First-principles data

amorphous SiO2 surface with 4.1 OH groups per nm², band of the rock of CH3 bonded to N (the higher in wavenumber of 2 such; 3 modes per cell) at the reacting site before the step O-H* + O-Hf(NEtMe)3* → (O)2Hf(NEtMe)2* + HNEtMe (earlier: Hf(NEtMe)4 binds at O-H and loses NEtMe as HNEtMe), 1.5 nm² cell
functional: r2SCAN+rVV10
remark: not checked against measurements; one small patch, and a learned potential made the glass
infrared intensity (per cell, field normal to the surface): 19 km/mol

OH-terminated monoclinic ZrO2(-111) (4.5 bridging OH nm⁻²), band of the bend of OH bonded to two Zr (the higher in wavenumber of 2 such; 5 modes per cell) at the reacting site before the step O-H* + HfCl4 → O-HfCl3* + HCl, 1.3 nm² cell
functional: PBEsol
remark: not checked against measurements
infrared intensity (per cell, field normal to the surface): 59 km/mol

hydroxylated α-Al2O3(0001) surface with 15.3 bridging OH groups per nm², band of the Si-Cl stretch of Cl bonded to Si (mixed with the motion of the slab's own bonds; one mode per cell) at the reacting site after the step O-H* + SiH2Cl2 → O-SiH2Cl* + HCl, 1.4 nm² cell
functional: rev-vdW-DF2
remark: not checked against measurements; the product may have lower forms; less sure, as it couples to atoms that were held
infrared intensity (per cell, field normal to the surface): 14 km/mol

otherwise hydrogen-covered silicon (110) face, band of the umbrella of SiH3 bonded to Si (one mode per cell) at the reacting site after the step SiH3Cl(g) → SiH3* + Cl* (at two bonded surface atoms (bare Si and bare Si)), 1.3 nm² cell
functional: PBEsol
remark: not checked against measurements; the product may have lower forms; rough, from few k-points
infrared intensity (per cell, summed over both in-plane directions): 160 km/mol

β-Si3N4(0001) with 6.0 NH2 and 6.0 NH per nm², band of the antisymmetric N-H stretch of weakly hydrogen-bonded NH2 bonded to Si (one mode per cell) at the reacting site after the step N-H* + SiH3(NiPr2) → N-SiH3* + HNiPr2, 1.5 nm² cell
functional: PBEsol
remark: not checked against measurements; the product may have lower forms
infrared intensity (per cell, field normal to the surface): 6.6 km/mol

Ge(100)-(2×1) with coadsorbed OH and H (one pair per dimer, all OH along one edge of the dimer row), band of the rock of CH3 bonded to Si (mixed with the antisymmetric Si-C stretch of CH3 bonded to Si; the 2nd highest in wavenumber of 3 such; 2 modes per cell) at the reacting site after the step O-H* + SiMe3(NMe2) → O-SiMe3* + HNMe2, 1.3 nm² cell
functional: r2SCAN+rVV10
remark: not checked against measurements; this method's intensities are noisy on Si and Ge, and weak ones by twofold or more; the product may have lower forms
infrared intensity (per cell, field normal to the surface): 3.7 km/mol

hydroxylated (-111)-oriented monoclinic HfO2 surface with 2.3 × 10¹⁴ terminal and 2.3 × 10¹⁴ bridging OH per cm², band of the antisymmetric deformation of CH3 bonded to O (6 modes per cell) at the reacting site after the step O-H* + Hf(OMe)4 → O-Hf(OMe)3* + MeOH, 1.3 nm² cell
functional: rev-vdW-DF2
remark: not checked against measurements; the product may have lower forms
infrared intensity (per cell, field normal to the surface): 3.4 km/mol

AlN(10-10), with one NH2 on each top Al and one H on each top N, band of the bend of NH bonded to Al and Hf (mixed with the rock of NH2 bonded to Al; the lower in wavenumber of 2 such; one mode per cell) at the reacting site after the step N-H* + Hf(NEtMe)4 → N-Hf(NEtMe)3* + HNEtMe, 0.9 nm² cell
functional: r2SCAN+rVV10
remark: not checked against measurements; noisy force constants; the product may have lower forms
infrared intensity (per cell, field normal to the surface): 5.0 km/mol

otherwise H-covered Si0.25Ge0.75(001)-2×1, band of the umbrella of GeH3 bonded to Si (2 modes per cell) at the reacting site after the step Ge2H6(g) → GeH3* + GeH3* (at the two atoms of one dimer (bare Si and bare Si)), 2.5 nm² cell
functional: rev-vdW-DF2
remark: not checked against measurements; the product may have lower forms
infrared intensity (per cell, field normal to the surface): 140 km/mol

clean Si0.5Ge0.5(001)-2×1, band of the rock of SiH3 bonded to Si (mixed with the motion of the slab's own bonds; 2 modes per cell) at the reacting site after the step SiH4(g) → SiH3* + H* (at the two atoms of one dimer (bare Si and bare Si)), 2.5 nm² cell
functional: PBEsol
remark: not checked against measurements; the product may have lower forms; rough, from few k-points
infrared intensity (per cell, summed over both in-plane directions): 60 km/mol